{"compound": "BiIn2Ti5(100)", "space_group": "I4/mmm", "system": "4.2-Å-thick slab", "method": "vdW-DF3-opt2", "density of states within about 0.2 eV of the Fermi energy [states/eV per atom]": 1.286}
{"compound": "PdFeYSi2", "space_group": "I-4m2", "method": "LDA", "density of states within about 0.2 eV of the Fermi energy [states/eV per atom]": 0.606}
{"compound": "Ni3Sb2As2(010)", "space_group": "P21/c", "system": "15.9-Å-thick slab", "method": "BLYP", "density of states within about 0.2 eV of the Fermi energy [states/eV per atom]": 0.568}
{"compound": "GaCuU", "space_group": "P63/mmc", "method": "LDA", "density of states within about 0.2 eV of the Fermi energy [states/eV per atom]": 1.449, "spin polarization near EF [%]": 29.38, "largest local spin magnetic moment μ_spin [μB]": 1.665}
{"compound": "Ag2Au2La(100)", "space_group": "I4/mmm", "system": "4.0-Å-thick slab", "method": "LDA", "density of states within about 0.2 eV of the Fermi energy [states/eV per atom]": 0.828}
{"compound": "In2Co(101)", "space_group": "I4/mcm", "system": "8.4-Å-thick slab", "method": "HSE", "density of states within about 0.2 eV of the Fermi energy [states/eV per atom]": 0.540}
{"compound": "NiMg5", "space_group": "P4/mmm", "method": "GGA-PBEsol", "density of states within about 0.2 eV of the Fermi energy [states/eV per atom]": 0.439}
{"compound": "Al3CuCoRh(010)", "space_group": "Amm2", "system": "8.3-Å-thick slab", "method": "MS-B86bl", "density of states within about 0.2 eV of the Fermi energy [states/eV per atom]": 0.394}
{"compound": "TaMo2N3", "space_group": "P-31m", "system": "(10-10) surface, 8.6 Å film", "method": "GGA-PBEsol", "density of states within about 0.2 eV of the Fermi energy [states/eV per atom]": 0.524}
{"compound": "Y8Al", "space_group": "I4/mmm", "method": "HSE", "density of states within about 0.2 eV of the Fermi energy [states/eV per atom]": 1.241}
{"compound": "Al2PdPtLa", "space_group": "P4/nmm", "method": "HSE", "density of states within about 0.2 eV of the Fermi energy [states/eV per atom]": 0.571}
{"compound": "PbZr2C MAX phase(11-20)", "system": "8.4-Å-thick slab", "method": "GGA-PBEsol", "density of states within about 0.2 eV of the Fermi energy [states/eV per atom]": 0.520}
{"compound": "Hf2CBi(11-20)", "space_group": "P63/mmc", "system": "8.5-Å-thick slab", "method": "r²SCAN", "remark": "doubtful", "density of states within about 0.2 eV of the Fermi energy [states/eV per atom]": 0.430}
{"compound": "Ba2Au2Sn", "space_group": "Immm", "system": "(010) surface, 9.6 Å film", "method": "HSE", "remark": "doubtful", "density of states within about 0.2 eV of the Fermi energy [states/eV per atom]": 0.251}
{"compound": "Sc4CP2(010)", "space_group": "Pbam", "system": "5.2-Å-thick slab", "method": "r2SCAN+D3(BJ)", "density of states within about 0.2 eV of the Fermi energy [states/eV per atom]": 1.060}
{"compound": "Al5ZnCo4(110)", "space_group": "P4/mmm", "system": "8.0-Å-thick slab", "method": "BEEF-vdW", "density of states within about 0.2 eV of the Fermi energy [states/eV per atom]": 0.637}